First-principles data

1. oxygen interstitial (O_i) in amorphous InGaZnO4, site hosting a peroxide anion at net defect charge 0, cation–O distances 1.91 Å (Ga) and 2.63 Å (In) for one atom, 2.17 and 2.24 Å (both In) for the other: HSE06 (remark: a learned potential made the glass; not checked against measurements, and a related check on crystals missed; a single hole may be bound too weakly; one site in one model; includes a lasting rearrangement of the glass; a lower form of another sort isn't counted) (0/−) thermodynamic transition level below the conduction band edge 0.45 eV, (−/2−) thermodynamic transition level below the conduction band edge 1.63 eV, (0/−) thermodynamic transition level above the valence band edge 1.96 eV, (−/2−) thermodynamic transition level above the valence band edge 0.77 eV